| Compound | Symmetry | Method | 400–700 nm absorption cross section per volume of a sphere in water in the small-particle limit [μm²/μm³] | 700–1350 nm absorption cross section per volume of a sphere in water in the small-particle limit [μm²/μm³] |
|---|---|---|---|---|
| ZrH₂Cl₃ | P6₃/mmc, no. 194 | r2SCAN+rVV10 | 2.5 | 21 |
| PtIrTe₄ | P2/m, no. 10 | r2SCAN+rVV10 | 14 | 4.5 |
| CaMgBi₂ | P4/nmm, no. 129 | r2SCAN+rVV10 | 9.2 | 12 |
| Hf₂Ni₃Ag | P4mm, no. 99 | r²SCAN | 9.2 | 7.7 |